Computed values

| formula | space group | system | method | remark | E_form (EF at midgap) [eV] |
|---|---|---|---|---|---|
| Mg₂Si₂AsP₃ | C2, monoclinic | Nb_Si center, in the growth that favours it most | r2SCAN with HSE06 band edges | - | 2.47 |
| Cs₂PdN₁₂ | P2₁/c, monoclinic | V_Cs center, in equilibrium with the phases into which the crystal would decompose | r2SCAN with HSE06 band edges | further charges may be stable | 3.11 |
| K₂ZnSbS₄H | P-1, triclinic | F_S center, site 2i at 0.22 0.61 0.95, in equilibrium with the phases into which the crystal would decompose | r2SCAN with HSE06 band edges | - | 1.61 |
| CdC₄N₂H₄Cl₂ | C2/m, monoclinic | V_C center, in equilibrium with the phases into which the crystal would decompose | r2SCAN+rVV10 with HSE06 band edges | - | 2.40 |
| alpha-ZnSO₄ | - | V_O center, site 8d at 0.12 0.07 0.33, in the growth that favours it most | r2SCAN with HSE06 band edges | further charges may be stable; By its imaginary polar vibration the perfect crystal would distort at 0 K, and these numbers are for the undistorted form | 0.85 |
| LuY3O6 | C2 | N on O's site, site 4c at 0.14 0.38 0.26, in the growth that favours it most | r2SCAN with HSE06 band edges | further charges may be stable | 1.79 |
| huntite-type HoAl₃B₄O₁₂ | - | Be_B center, site 9e at 0.44 0 0.5, in the growth that favours it most | r2SCAN with HSE06 band edges | further charges may be stable | 0.33 |
| cubic TiSrO₃ | - | V_Ti center, in the growth that favours it most | r2SCAN with HSE06 band edges | The perfect crystal gains by a distortion that a defect or a carrier set off in another calculation, so it is probably unstable at 0 K, and these numbers are for the undistorted form | 2.93 |
| marcasite-type FeP₂ | Pnnm, orthorhombic | C_P center, in the growth that favours it most | r2SCAN with HSE06 band edges | further charges may be stable | 3.33 |
| Zn₃CdSe₄ | Amm2, orthorhombic | Hᵢ center, in the growth that favours it most | r2SCAN+rVV10 with HSE06 band edges | - | 1.87 |
| Li₄GeO₄ | Cmcm, orthorhombic | C_O center, site 8g at 0.2 0.54 0.25, in the growth that favours it most | r2SCAN with HSE06 band edges | further charges may be stable | 4.51 |
| Ba3(BO3)P | P63/mmc | O vacancy, in the growth that favours it most | r2SCAN with HSE06 band edges | further charges may be stable | 1.17 |
| DyTb₂Cs₃S₆ | C2/m, monoclinic | Mg_Tb center, in the growth that favours it most | r2SCAN+rVV10 with HSE06 band edges | - | 0.68 |
| Zn₄P₆N₁₂S | I-43m, cubic | O_N center, in equilibrium with the phases into which the crystal would decompose | r2SCAN with HSE06 band edges | - | 0.99 |
| ZnBa₃ON₂ | P4/mmm, tetragonal | K_Ba center, site 1a at 0 0 0, in the growth that favours it most | r2SCAN with HSE06 band edges | - | 1.19 |
| CsLiSO4 | Pnma | interstitial H, in the growth that favours it most | r2SCAN with HSE06 band edges | The perfect crystal gains by a distortion that a defect or a carrier set off in another calculation, so it is probably unstable at 0 K, and these numbers are for the undistorted form | 1.58 |
| TlLiS | P4/nmm, tetragonal | Tl_Li center, in the growth that favours it most | r2SCAN+rVV10 with HSE06 band edges | - | 0.87 |
| LiAlTe2 | I-42d | Al on Li's site, in the growth that favours it most | r2SCAN+rVV10 with HSE06 band edges | - | 1.27 |
| chalcopyrite AlAgTe₂ | - | Mg_Al center, in the growth that favours it most | r2SCAN+rVV10 with HSE06 band edges | - | -0.02 |
| Sb2Te3 | C2/m | N on Te's site, site 4i at 0.36 0 0.5, in the growth that favours it most | r2SCAN+rVV10 with HSE06 band edges | further charges may be stable | 2.41 |
| Ta2FePtSn2 | I-42d | Ga on Sn's site, in the growth that favours it most | r2SCAN with HSE06 band edges | - | 0.56 |
| SrSiO₃ | Pm-3m, cubic | Oᵢ center, in the growth that favours it most | r2SCAN with HSE06 band edges | - | 4.20 |
| SnHgCu₂S₄ | I-42m, tetragonal | V_S center, in the growth that favours it most | r2SCAN with HSE06 band edges | - | 0.83 |
| ZnIn2Se2S2 | P1 | In vacancy, site 1a at 0.5 0.49 0.0, in the growth that favours it most | r2SCAN+rVV10 with HSE06 band edges | - | 2.77 |